Calculated properties

SevenNet-l3i5 (machine-learned potential) predicts that the (111) L12 NbCo₃ surface (10.3 Å thick film) has a surface energy of 1.75 J/m2.
GGA-PBEsol predicts that a neutral Ni-on-Hf antisite (site 2 of 2) in Hf4Ni4PbSi3 [P-43m] (24-atom cell, from the pure elements) has an energy of formation of 3.94 eV.
GGA-PBE gives Mg₂LiNi₃In₂ [P4̄m2] an average volume per atom of 15.4 Å^3/atom.
HSE gives CdAlGaSe₄ [C2] a calculated bandgap of 2.65 eV.
WC gives the (11-20) surface of GaAlNP [P3m1] (5.2 Å film) (remark: doubtful: it includes the strain energy of another functional's geometry) a surface energy of 0.78 J/m2.
GGA-PBE predicts that the (100) ordered SrZr₀.₅Ti₀.₅O₃ surface [I4/m] (11.2 Å thick film) has a calculated bandgap of 3.04 eV.
r²SCAN gives a sheet of YGaSe₃ [P3m1] (1 monolayer) (remark: doubtful) an EA of 6.61 eV.
MACE-MPA-0 (machine-learned potential) predicts that a neutral phosphorus vacancy in LiFeP [P4/nmm] (24-atom supercell, elemental reference states) has an energy of formation of 3.59 eV.
GGA-PBE predicts that CsAu₃S₂ [P3̄m1] has a harmonic mean of the directional hole effective masses of 0.688 mₑ.
HSE06@PBE predicts that a (001)-oriented surface of lithium hexafluoroplatinate(IV) [P4₂/mnm] (4.6 Å thick film) has an EA of 3.65 eV.
PET-MAD-S 1.6 (machine-learned potential) gives ordered Sn₀.₂₅Si₀.₇₅ [Fmm2] an average volume per atom of 24.8 Å^3/atom.
PBE+D3(BJ) gives CdHg3I8 [P-42m] a lattice constant a of 6.230 Å and a length of lattice vector c of 12.42 Å.
Experiment gives SiO2 (amorphous) an ionisation energy of 9.4 eV. GGA-PBEsol gives the (0001) α-quartz silica surface (9.1 Å thick film) an E_vac − E_VBM of 8.40 eV.
GGA-PBEsol predicts that wurtzite tin carbide [P6₃mc] has an average volume per atom of 15.9 Å^3/atom.
DFT-LDA gives the (010) ordered Sn₀.₅Si₀.₅O₂ surface [Cmmm] (9.8 Å thick film) a calculated bandgap of 1.06 eV.
PBE+SOC predicts that the (001) rock-salt indium nitride surface (14.1 Å thick film) has a DOS near EF (about ±0.2 eV) of 0.081 states/eV per atom.
GGA-PBE predicts that the (110) Ni₂AuSn surface [Fm3̄m] (6.6 Å thick film) has a DOS near EF (about ±0.2 eV) of 0.761 states/eV per atom.
GGA-PBE predicts that a neutral Zr interstitial in NbZrO4 [P-4m2] (24-atom cell) (remark: doubtful) has a DOS near EF (about ±0.4 eV) of 0.421 states/eV per atom.
r²SCAN predicts that the (001) surface of Ge2Si3 [C2/m] (5.4 Å film, hydrogen-capped) has an E_vac − E_VBM of 5.44 eV.
GGA-PBEsol gives the (101̄0) Zr₂CN surface [R3̄m] (5.6 Å thick film) a nearest-neighbor distance averaged over all atoms of 2.095 Å, a geometric slab thickness excluding atomic radii of 4.270 Å and a shortest interatomic contact of 2.056 Å.
SevenNet-l3i5+D3(BJ) (machine-learned potential) predicts that the (110) chalcopyrite magnesium silicon arsenide surface (8.4 Å thick film) has a surface energy of 0.85 J/m2.
GGA-PBEsol predicts that manganese aluminum boride MAB phase [Cmmm] has a net magnetization of 0.14 μB/atom.
HSE predicts that a neutral oxygen vacancy (next to 1 Al and 2 Sc) in ScAl₃O₆ [Cm] (simulation box of 30 atoms) (remark: doubtful) has a calculated max. energy gap near EF of 2.445 eV.
GGA-PBE predicts that In4AlP5 [R3m] has a lattice constant a of 4.149 Å, a length of lattice vector c of 50.88 Å, a volumetric mass density of 4.212 g/cm3, a nearest-neighbor distance averaged over all atoms of 2.515 Å and a shortest interatomic contact of 2.375 Å.